Calculated properties

We ran r²SCAN on Sr2ZnSb2 (space group Cmc21) and found that its formation energy is -1.0 eV/atom. We ran AM05 on a neutral Mo monovacancy in Al2CuMo (space group P4/mmm, #123) (32-atom host supercell) (remark: doubtful) and found that its net spin moment of the cell is 1.563 μB. We ran HSE06+D3 on TiSn2S6 (space group R-3) and found that its lattice constant a is 6.215 Å, its lattice constant c is 18.04 Å, its density is 3.943 g/cm³, its mean distance to the nearest neighbour is 2.475 Å and its mean spacing of the layers is 6.014 Å. We ran PET-MAD-S 1.6 (machine-learned potential) on the Zn3CdMgTe5 (100) surface (space group Imm2, #44) (6.6 Å thick) and found that its surface energy is 0.4 J/m2. We ran r²SCAN on PdTa5 (space group P-1, #2) and found that its lattice constant a is 3.349 Å, its lattice constant b is 5.432 Å, its lattice constant c is 6.399 Å, its density is 16.01 g/cm³, its mean distance to the nearest neighbour is 2.816 Å and its mean distance from Pd to its 14 nearest neighbours is 3.024 Å. When SnMg4TeSe4 (space group Cm, #8) is calculated with PBEsol (remark: doubtful: the cell and its end members may not have kept one structure), the energy of mixing from Mg4SnTe5 and Mg4SnSe5 in the Imm2 structure is 4.880 meV/atom. When an As-for-Se substitution (site 2 of 3) in V2NiSe6 (space group C2/m, #12) (sublattice concentration 1/18) is calculated with r2SCAN+SOC (remark: doubtful: it includes the strain energy of another functional's geometry), the substitution energy is 1.2 eV. We ran r2SCAN+D3(BJ)-ATM on neutral H in an interstitial position in LaLuO2 (space group R-3m, #166) (28-atom supercell, elemental reference states) and found that its formation energy is 0.0 eV. We ran mBEEF on the InPd4Pt2 (001) surface (space group C2/m, #12) (12.5 Å thick) (remark: doubtful: it includes the strain energy of another functional's geometry) and found that its surface energy is 1.9 J/m2. We ran PET-OMAD-S (machine-learned potential) on Ga2LiSc2 (space group P4/mbm, #127) and found that its formation energy is -0.5 eV/atom. When Y4LaAs5 (space group C2/m, #12) is calculated with PBEsol, the volume is 25 Å³/atom. When a (100) surface slab of Zn3Au2Sc2 (roughly 9 angstroms thick, using the ordered phase's crystallographic axes, outermost gold atoms replaced by platinum) is calculated with HISS, the work function is 3.5 eV. When AlAuSe2 (space group I-42d, #122) is calculated with GW (G0W0@HSE06), the theoretical band gap is 1.4 eV. We ran r2SCAN+rVV10 on the (100) surface of Ni5Ga2Sb (space group I4/mmm) (3.7 Å film) and found that its theoretical band gap is 0.0 eV. When Mn2PtCu (space group F222) is calculated with r2SCAN+rVV10 (remark: not the ground state), the theoretical band gap is 0.0 eV. When silver antimony disulfide (space group Pnma, #62) is calculated with PET-MAD-S 1.6 (machine-learned potential), the formation energy is -0.3 eV/atom. Measurements on AgSbS2 (phase not stated) find a formation enthalpy of -103 kJ/mol (298 K, EMF). We ran r²SCAN on neutral antisite C on the N sublattice (site 2 of 3) in ZrHf5C3N3 (space group P3m1, #156) (36-atom host supercell) and found that its density of states within about 0.4 eV of the Fermi level is 0.200 states/eV per atom. We ran r²SCAN on a Pb-for-Bi substitution in BiLa2SbTe2 (space group P-4m2, #115) (sublattice concentration 1/4) and found that its lattice constant a is 4.472 Å, its lattice constant c is 9.676 Å, its mean distance from the doped site to its 8 nearest neighbours is 3.356 Å and its change in volume per atom is -0.219 %. When a substitutional Rh impurity (site 2 of 2) in ST12 germanium (sublattice concentration 1/24) is calculated with r²SCAN (remark: doubtful: it includes the strain energy of another functional's geometry), the substitution energy is 1.2 eV. When the MoCa2O5 (100) surface (space group C2, #5) (8.6 Å thick) is calculated with r²SCAN, the surface energy is 1.0 J/m2. When a 2D form of arsenious oxide (space group C2, #5) (4-layer slab) is calculated with rVV10, the mean electron effective mass is 1.25 m_e. When TlLa5SeS3 (space group Cm, #8) is calculated with r²SCAN, the volume is 28 Å³/atom. When neutral antisite Fe on the Si sublattice in FeTiSi (space group Pnma, #62) (24-atom host supercell) is calculated with HSE06, the density of states within about 0.4 eV of the Fermi level is 0.205 states/eV per atom. When the (10-10) surface of RuCoNi2 (space group R-3m) (4.4 Å film) is calculated with PBEsol, the surface energy is 2.8 J/m2. We ran r²SCAN on a neutral Ga monovacancy in Ga2S2Se (space group I4_1md, #109) (40-atom host supercell) and found that its net spin moment of the cell is 1 μB and its largest spin moment on one atom is 0.330 μB. We ran PBEsol on the Sn2AuCo3 (10-10) surface (space group P-3m1, #164) (7.5 Å thick) and found that its density of states within about 0.2 eV of the Fermi level is 1.124 states/eV per atom, its spin polarisation near the Fermi level is -57.37 % and its largest spin moment on one atom is 1.590 μB. We ran r²SCAN on a (100) surface slab of Ag8Ge (thickness ~9 Å, Zn replacing the outermost Ag atoms) and found that its density of states within about 0.2 eV of the Fermi level is 0.232 states/eV per atom. When neutral O in an interstitial position in MgCa5 (space group P4/mmm, #123) (Ca-rich limit, 24-atom supercell) is calculated with TM (remark: doubtful: it includes the strain energy of another functional's geometry), the formation energy is -5.3 eV. When neutral antisite Mg on the Pd sublattice in ZnPdMgBa (space group R3m, #160) (32-atom host supercell) is calculated with HSE06, the density of states within about 0.4 eV of the Fermi level is 0.477 states/eV per atom. When a neutral N monovacancy in Zr3HfCN3 (space group Pm-3m, #221) (32-atom supercell, elemental reference states) is calculated with vdW-DF-C09 (remark: doubtful: it includes the strain energy of another functional's geometry), the formation energy is 4.4 eV. When a (11-20) film of ScCuO2 (about 10 Å thick) is calculated with LDA, the theoretical smallest direct gap is 2.286 eV. When a neutral Sn self-interstitial in Sn12GeSiO16 (space group P3m1, #156) (30-atom supercell, elemental reference states) is calculated with HSE06 (remark: doubtful: it includes the strain energy of another functional's geometry), the formation energy is 2.8 eV.